First-principles data

Hf₂Ta₃C₅ (R3̄m, No. 166), substitutional O on the C site (site 2 of 3), 20% O doping | TPSS | DOS within ~0.4 eV of EF: 0.359 states/eV per atom
Y₄Hf₃SnO₁₄ (R3̄m, No. 166) | DFT-PBEsol | directional harmonic mean hole mass ⟨1/mh*⟩⁻¹: 1.093 m0
ordered In₀.₆Al₀.₄As₀.₂P₀.₈ (P1, No. 1), substitutional Hg on the In site (site 1 of 3), 1-in-9 replacement | DFT-PBE | lattice parameter a: 4.098 angstrom | unit cell dimension b: 5.818 angstrom | lattice constant c: 10.87 angstrom | average bond length at the dopant site (4 nearest neighbors): 2.570 angstrom | atomic volume change ΔΩ/Ω0: -0.211 %
niobium phosphide (NbP) (I4₁md, No. 109), (110) surface plane, 5.9 Å thick film | DFT-PBEsol | mean distance to the closest neighbouring atom: 2.451 angstrom | film thickness t from the outermost nuclear positions: 4.762 angstrom | closest atom–atom distance: 2.363 angstrom